First-principles data

Compound & System & Functional & Remark & ΔG(separated reactants → product complex) at 25 °C [kJ mol⁻¹] \\
\hline
the aqueous cleavage of the Si-O bond of Si(CH2NH2)(OH)2-OSiH3 (a cluster model of a low-k film or a silane's monolayer) by water (helped by H3PO4) & 3 further explicit waters, etchant at 1 mol/L, associative path & ωB97M-V/SMD//B3LYP-D4 & this method missed its lab check & -31.1 \\
the aqueous cleavage of the Si-Si bond of SiH-Si under the dimer of a nine-atom cage cut from Si(100) and capped with H (a cluster model of silicon) by OH⁻ & 3 further explicit waters, etchant at 1 mol/L, associative path & PBE0-D3(BJ)/SMD//B3LYP-D4 & this method missed its lab check & -45.5 \\
cleavage of the B–N bond by HF in water for the B(OH)$_{2}$-NHSiH$_{3}$ cluster model of SiBN & 3 further explicit waters, etchant at 1 mol/L, associative path & r2SCAN-D4/SMD//B3LYP-D4 & this method missed its lab check & -5.1 \\
aqueous cleavage of the Si-Si bond of SiH(OH)-SiH2 in the ring SiH(OH)(SiH2)3 (a cluster model of amorphous silicon) by OH⁻ & 3 further explicit waters, etchant at 1 mol/L, associative path & PBE0-D3(BJ)/SMD//B3LYP-D4 & this method missed its lab check & -131.3 \\
the aqueous cleavage of the Ge-O bond of GeH3-OH by H3PO4 & 3 further explicit waters, etchant at 1 mol/L, associative path & ωB97M-V/SMD//B3LYP-D4 & this method missed its lab check; a structure keeps a stray imaginary mode & -2.7 \\
aqueous-phase scission of the germanium–silicon bond in Ge(SiH$_{3}$)(OH)$_{2}$-SiH$_{3}$ (a molecular model for SiGe) by the HF$_{2}$⁻ ion & 3 further explicit waters, etchant at 1 mol/L, associative path & ωB97M-V/C-PCM//B3LYP-D4 & this method missed its lab check & -34.5 \\
Si–Si bond-breaking reaction between HF$_{2}$⁻ and SiH$_{2}$(OH)-Si(GeH$_{3}$)$_{3}$, a cluster model for SiGe, in water & 3 further explicit waters, etchant at 1 mol/L, associative path & ωB97M-V/SMD//B3LYP-D4 & this method missed its lab check & -94.7 \\
aqueous cleavage of the B-N bond of B(OH)2-NHB(NH2)2 (a cluster model of boron nitride) by HF with H3O⁺ & 3 further explicit waters, etchant at 1 mol/L, its parts already together, associative path & ωB97M-V/SMD//B3LYP-D4 & this method missed its lab check & -48.8 \\